Simulation summary

compound; symmetry; method; result
orthorhombic GdLiO2; Pnma, No. 62; r2SCAN; "crystallographic density D_x 6.30 g/cm³; signed distance to the hull of all other phases (positive above) -1 meV per atom; energy of cohesion 5.89 eV per atom"
SnSiO3; P2/c; the study of doping limits (r2SCAN, against HSE06's band edges); E_pin(p-type) − E_VBM 0.67 eV
tetragonal CuZr4N2; I4/mmm, No. 139; r2SCAN; volume 15.3 Å³ per atom
orthorhombic Ti4HfN6; Cmcm, No. 63; r2SCAN; E_form -1.83 eV per atom